CsRbPtS2 [Imm2] by r2SCAN+rVV10 → density-of-states mass of conduction electrons 3.8 m₀, conduction band effective density of states Nc at room temperature 1.8e+20 cm⁻³, energy offset of the second conduction band from the first 1.54 eV, valence-band hole effective mass 1.2 m₀, m*_DOS,h 1.4 m₀, valence-band effective DOS at room temperature 4e+19 cm⁻³
C₁₆H₁₂CdN₁₀S₂ [P1̄] by r2SCAN+rVV10 → average QTAIM charge of Cd 1.29 e, average QTAIM charge of C 0.52 e, average QTAIM charge of N -1.13 e, average QTAIM charge of H 0.12 e, average QTAIM charge of S 0.15 e
Na₂SrThTe₄ [P2/m] by r2SCAN+rVV10 → average QTAIM charge of Na 0.86 e, average QTAIM charge of Sr 1.46 e, average QTAIM charge of Th 2.08 e, average QTAIM charge of Te -1.31 e
PdS₆I₂ [P1̄] by r2SCAN+rVV10 → energy above hull (E_hull) 49 meV/atom, crystal binding energy relative to isolated atoms 2.93 eV per atom, ρ 3.95 g/cm^3, SOC-corrected formation energy -0.062 eV per atom
RbPuGe₂Cl₈ [P1̄] by r2SCAN+rVV10 → average volume per atom 30.4 Å³/atom
La₃Rh₃Ga [Cmcm] by r²SCAN → average volume per atom 22.7 Å³/atom
Ba₃CaS₄ [P4/mmm] by r2SCAN+rVV10 → electric field gradient Vzz at Ca -2.13 ×10²¹ V/m², EFG asymmetry parameter η at the Ca site 0.00, Ca NQCC (absolute value) 2.11 MHz, max. NQR freq. (Ca) 0.451 MHz
WB₂ [Pmmn] by r²SCAN → imaginary part of the interband dielectric function at 0.5 eV 23, imaginary part of the interband dielectric function at 0.75 eV 25, imaginary part of the interband dielectric function at 1 eV 24, imaginary part of the interband dielectric function at 1.25 eV 20, imaginary part of the interband dielectric function at 1.5 eV 20, imaginary part of the interband dielectric function at 2 eV 20